Computed values

crystal	symmetry	method	remark	result
Hg2PbSnS4	Cmmm	DFT-PBEsol	-	cell volume per atom 22.2 A^3/atom
β-quartz germanium oxide	P6_222	DFT (r2SCAN)	doubtful	m_h* (harmonic average over directions) 3.498 m0